First-principles data

compound; space group; functional; room-temperature resistivity [μΩ·cm]
Hf2CB; R-3m; GGA-PBEsol; 9.6